Computed values

crystal, symmetry, method, formation energy [eV per atom]
PbPo6Te2, R-3, r²SCAN, 0.0
Rb2ZrAs2, P-3m1, r2SCAN+rVV10, -0.7